r2SCAN predicts that H_i in ordered Hf0.5Zr0.5O2 (No. 65) (remark: this charge state isn't settled) has a QTAIM charge of the H atom with the defect in the -5 charge state of -0.63 e.
DD-PBE0 on HSE06 geometries predicts that Co_Si in zinc-blende Si0.5Ge0.5 (an ordered alloy, charge -1, spin 1, about Cs symmetry, nucleus: Co with 4 Ge at 2.36 to 2.41 Å, part of the defect and with the most spin) (remark: not checked against measurements) has a cobalt-59 electric quadrupole coupling constant eQV_zz/h of 49.7 MHz.
r2SCAN molecular dynamics predicts that the selenium recoil atom in WSe2 (2H polytype, 3-fold W-coordinated, 150-atom supercell at 0 K, r2SCAN+rVV10 lattice constants, recoil along [-0.18 -0.82 1 0.12], 50° from the nearest bond direction, impact parameter 0.8 Å to the W atom 4.1 Å ahead, single trajectory at a 51.4 eV recoil) has a displacement of the primary knock-on atom from its lattice site at 695.27 fs of 2.40 Å, a displacement of the primary knock-on atom from its lattice site at 1040.04 fs of 3.22 Å and a displacement of the primary knock-on atom from its lattice site at 1558.69 fs of 3.22 Å.
r2SCAN-D4/SMD//B3LYP-D4 with no outer waters gives the anation of aqueous [Pt(H2O)4]²⁺ by Br⁻ yielding [PtBr(H2O)3]⁺ + H2O (remark: the same calculation in ωB97M-V/SMD missed its lab check; the method's mean absolute error on like measurements is 10.1 log units) a log10 K_assoc at T = 25 °C of 17.1.